Computed values

We ran r2SCAN+rVV10 on rhombohedral Rb15Ga(BF4)Br9Cl6 in R3m, No. 160 and found that its mass density is 3.20 g/cm^3, its ΔE vs. competing phases is 38 meV atom⁻¹ and its crystal binding energy relative to isolated atoms is 3.49 eV per atom. When Cs2Na2SnSi11As8P4 in Pm is calculated with HSE06, the calculated minimum direct band gap is 2.07 eV. We ran DD-r2SCANH with spin-orbit coupling on monoclinic Mg2ZnTe3 in Cc, No. 9 and found that its calculated E_gap is 3.3 eV. We ran r2SCAN on the cubic Mo3PtN(100) surface in Pm-3m, No. 221 and found that its surface energy is 2.4 J m⁻². When tetragonal Ag4PbCd2SnS8 in P-4, No. 81 is calculated with r2SCAN+rVV10, the shear modulus μ is 12 GPa and the E-modulus is 33 GPa. When monoclinic NiFe2AsTe2 in P21/m, No. 11 is calculated with r2SCAN, the bulk elastic modulus is 17 GPa. When rhombohedral Fe3Ni18Al2B6 in R-3m, No. 166 is calculated with r2SCAN, the mass density is 7.88 g/cm^3, the ΔE vs. competing phases is 40 meV atom⁻¹, the crystal binding energy relative to isolated atoms is 5.19 eV per atom and the density of states at the Fermi level is 0.50 per eV per atom. When monoclinic ordered Ca2Ge0.5Si0.5 in P21/m, No. 11 is calculated with r2SCAN, the volume per atom is 28 A^3/atom. We ran r2SCAN on the rhombohedral Ni2GaSi3(0001) surface in R-3m, No. 166 (slab: large) and found that its adsorption energy E_ads of H at the r2SCAN level is -0.13 eV, its E_ads of CO (r2SCAN) is -0.56 eV and its r2SCAN adsorption energy of H relative to that of CO is 0.44 eV. We ran HSE06 on monoclinic Ho2SeS2 in C2/c, No. 15 (remark: 4f levels left out) and found that its calculated E_gap is 3.1 eV. When NiTh2S4 in P21 is calculated with r2SCAN, the net spin moment is 0.0 μB per atom. When BaHf2SnSe2S4 in Pmn21 is calculated with r2SCAN+rVV10, the mass density is 6.14 g/cm^3, the ΔE vs. competing phases is 46 meV atom⁻¹ and the crystal binding energy relative to isolated atoms is 5.32 eV per atom. We ran r2SCAN on the (012) surface of Zr2Sn in Pnma and found that its surface energy is 1.6 J m⁻². We ran r2SCAN on the orthorhombic Pd6Hg2Sb(110) surface in Cmmm, No. 65 and found that its electron work function is 4.6 eV. We ran r2SCANh on tetragonal Mg16Hf15TiN32 in P-4m2, No. 115 and found that its formation enthalpy is -1.7 eV per atom. We ran r2SCAN on tetragonal ThNiIrGa2 in P4/nmm, No. 129 and found that its shear modulus μ is 52.5 GPa and its E-modulus is 141 GPa.